Computed values

| crystal | symmetry | theory | volume [Å³ per atom] |
|---|---|---|---|
| Y3Mg2Pd2CuAl | No. 38 | r²SCAN | 20.9 |
| YbAl3CmO7 | Cmm2 | r²SCAN | 12.8 |
| K4CuNp3O12 | No. 139 | r²SCAN | 14.8 |
| K2BaZn3F12 | No. 166 | r²SCAN | 15.1 |